DFT results

HSE gives Pb5SSe2Te2 (R3m) a ΔHf of -0.53 eV per atom.
GGA-PBEsol predicts that intermetallic Y3Pt2Zn (P4/mmm, no. 123) has a ΔHf of -0.91 eV per atom.
rVV10 gives MoSnS2Se2 (Pm, no. 6) a ΔHf of -0.42 eV per atom.
MACE-MPA-0 (machine-learned potential) gives the platinum titanium gallium germanide Pt4TiGa3Ge4 (P-43m, no. 215) a ΔHf of -0.54 eV per atom.
DFT-LDA predicts that the titanium copper boride TiCuB (Cmcm, no. 63) has a ΔHf of -0.65 eV per atom.
SG4 predicts that intermetallic Cu3Sn (I4/mmm, no. 139) has a ΔHf of -0.03 eV per atom. Experiment gives Cu3Sn (ε) a formation enthalpy of -33 kJ/mol (298 K).
GGA-PBEsol predicts that intermetallic Mn2Bi (P4/nmm, no. 129) (remark: not the ground state) has a ΔHf of 0.41 eV per atom.
HSE predicts that Sc6BiSb3Te2 (C2, no. 5) has a ΔHf of -1.17 eV per atom.
optB88-vdW gives intermetallic YPd6Ga (P4/mmm, no. 123) (remark: doubtful: it includes the strain energy of another functional's geometry) a ΔHf of -0.65 eV per atom.
vdW-DF2 predicts that Au2CdSiS4 (Pmn2_1, no. 31) has a ΔHf of -0.44 eV per atom.
BEEF-vdW predicts that ordered LuTa0.5Nb0.5Se4 (C2, no. 5) has a ΔHf of -1.01 eV per atom.
PET-OMAD-S (machine-learned potential) gives Mg5CdS2Se2Te2 (P1, no. 1) a ΔHf of -1.03 eV per atom.